We ran r2SCAN on a Ga atom (bonded to 4 O at 1.81 to 1.91 Å) in amorphous indium gallium zinc oxide with an atomic ratio of In:Ga:Zn = 2:3:1 (non-defective cell, melt-quench realization 4) (remark: such values missed their lab check; a learned potential made the glass; the sign means little, as η is near 1) and found that its ⁷¹Ga QCC (C_Q) is 15.4 MHz and its quadrupolar asymmetry is 0.93.
We ran LAK on r2SCAN geometries on a Ga atom (bonded to 6 O; to 5 O without the defect; 2.66 Å from the defect) at interstitial H (charge -1; as a hydroxyl; nearest metals Ga at 2.7 Å, Ga at 2.7 Å, In at 2.8 Å, In at 2.8 Å and Ga at 3.2 Å) in amorphous indium-gallium oxide (3:1 In:Ga) (remark: such values missed their lab check; a learned potential made the glass; metals trap two of the electrons, and in HSE06 such forms are almost never as stable as charge +1; includes a lasting rearrangement of the glass) and found that its ⁷¹Ga QCC (C_Q) is -23.0 MHz.
When a Ga atom (bonded to 4 O; 3.25 Å from the defect) at an O vacancy (charge +2; the missing O was bonded to 2 In and 1 Ga; nearest metals Ga at 2.0 Å, In at 2.2 Å, In at 2.5 Å, Ga at 3.3 Å and Zn at 3.6 Å) in amorphous indium gallium zinc oxide with an atomic ratio of In:Ga:Zn = 2:1:2 is calculated with HSE06 on r2SCAN geometries (remark: such values missed their lab check; a learned potential made the glass; includes a lasting rearrangement of the glass), the ⁷¹Ga QCC (C_Q) is 32.5 MHz.
When a Ga atom (bonded to 4 O; 3.26 Å from the defect) at an O vacancy (charge 0; the missing O was bonded to 1 In and 2 Ga; nearest metals Ga at 1.6 Å, Ga at 1.6 Å, In at 2.9 Å, Ga at 3.1 Å and Zn at 3.1 Å) in amorphous In-Ga-Zn oxide (In:Ga:Zn = 1:2:1) is calculated with r2SCAN (remark: such values missed their lab check; a learned potential made the glass), the ⁷¹Ga QCC (C_Q) is 16.9 MHz and the quadrupolar asymmetry is 0.68.
When a Ga atom (with a share of the trapped electrons; neighbours O at 1.85, 1.86 and 2.00 Å; nearest metal In at 2.79 Å; 1.47 Å from the defect) at an O vacancy (charge 0; the missing O was bonded to 2 In and 1 Ga; nearest metals Ga at 1.5 Å, In at 1.8 Å, In at 2.3 Å, Ga at 3.4 Å and Ga at 3.4 Å) in amorphous In-Ga oxide (In:Ga = 1:2) is calculated with HSE06 on r2SCAN geometries (remark: such values missed their lab check; a learned potential made the glass), the ⁷¹Ga QCC (C_Q) is 19.9 MHz and the quadrupolar asymmetry is 0.53.
When a Ga atom (bonded to 5 O; 3.82 Å from the defect) at an O vacancy (charge +2; the missing O was bonded to 1 Ga and 2 Zn; nearest metals Ga at 2.2 Å, Zn at 2.4 Å, Zn at 2.6 Å, Ga at 3.2 Å and Ga at 3.5 Å) in amorphous indium gallium zinc oxide with an atomic ratio of In:Ga:Zn = 1:4:1 is calculated with HSE06 on r2SCAN geometries (remark: such values missed their lab check; a learned potential made the glass; includes a lasting rearrangement of the glass), the ⁷¹Ga QCC (C_Q) is 19.6 MHz.
When a Ga atom (bonded to 4 O; 3.77 Å from the defect) at an O vacancy (charge 0; the missing O was bonded to 2 Ga and 1 Zn; nearest metals Ga at 1.7 Å, Ga at 1.7 Å, Zn at 2.8 Å, Ga at 3.2 Å and Ga at 3.3 Å) in amorphous indium gallium zinc oxide with an atomic ratio of In:Ga:Zn = 1:3:2 is calculated with r2SCAN (remark: such values missed their lab check; a learned potential made the glass), the ⁷¹Ga QCC (C_Q) is -7.1 MHz and the quadrupolar asymmetry is 0.73.
We ran LAK on r2SCAN geometries on a Ga atom (bonded to 5 O; to 4 O without the defect; 2.63 Å from the defect) at interstitial H (charge +1; as a hydroxyl; nearest metals Ga at 2.5 Å, Ga at 2.6 Å, In at 2.8 Å, Ga at 2.8 Å and Ga at 2.8 Å) in amorphous In-Ga oxide (In:Ga = 1:5) (remark: such values missed their lab check; a learned potential made the glass; includes a lasting rearrangement of the glass) and found that its ⁷¹Ga QCC (C_Q) is 26.2 MHz.
When a Ga atom (bonded to 4 O; 3.51 Å from the defect) at an O vacancy (charge 0; the missing O was bonded to 2 Ga and 1 Zn; nearest metals Ga at 1.7 Å, Zn at 1.7 Å, Ga at 2.4 Å, Ga at 3.2 Å and Ga at 3.5 Å) in amorphous gallium-zinc oxide (2:1 Ga:Zn) is calculated with HSE06 on r2SCAN geometries (remark: such values missed their lab check; a learned potential made the glass), the ⁷¹Ga QCC (C_Q) is 26.5 MHz.
We ran r2SCAN on a Ga atom (bonded to 4 O; 3.36 Å from the defect) at an O vacancy holding one H (charge -1; as H on metal; the missing O was bonded to 1 Ga and 3 Zn; nearest metals Zn at 1.7 Å, Ga at 1.8 Å, Zn at 2.1 Å, Zn at 2.1 Å and Ga at 3.4 Å) in amorphous indium gallium zinc oxide with an atomic ratio of In:Ga:Zn = 1:3:6 (remark: such values missed their lab check; a learned potential made the glass; it may ionize in a larger cell; metals trap two of the electrons, and in HSE06 such forms are almost never as stable as charge +1) and found that its ⁷¹Ga QCC (C_Q) is 6.1 MHz and its quadrupolar asymmetry is 0.62.
We ran HSE06 on r2SCAN geometries on a Ga atom (bonded to 4 O; 3.30 Å from the defect) at an O vacancy holding one H (charge +1; as H on metal; the missing O was bonded to 1 In, 1 Ga and 1 Zn; nearest metals Zn at 1.8 Å, In at 2.0 Å, Ga at 2.5 Å, Ga at 3.3 Å and In at 3.7 Å) in amorphous InGaZnO₄ cooled from the melt at 3 K/ps (remark: such values missed their lab check; a learned potential made the glass) and found that its ⁷¹Ga QCC (C_Q) is 26.1 MHz.
We ran LAK on r2SCAN geometries on a Ga atom (bonded to 4 O; 3.69 Å from the defect) at interstitial H (charge -1; as a hydroxyl; nearest metals In at 2.6 Å, Zn at 2.6 Å, In at 2.7 Å, Ga at 2.8 Å and Ga at 3.0 Å) in amorphous indium gallium zinc oxide with an atomic ratio of In:Ga:Zn = 3:2:1 (remark: such values missed their lab check; a learned potential made the glass; it may ionize in a larger cell; metals trap two of the electrons, and in HSE06 such forms are almost never as stable as charge +1) and found that its ⁷¹Ga QCC (C_Q) is 16.1 MHz.